Computed values

* rutile tin dioxide, -1.5% uniaxial strain along [110]: HSE06 calculated Eg^dir 2.887 eV; vs expt.: unstrained SnO2 (rutile, P42/mnm): band gap = 3.59 eV
* BaGeF6 (R-3m), on the lattice of BaSiF6: GLLB-SC calculated Eg^dir 10.36 eV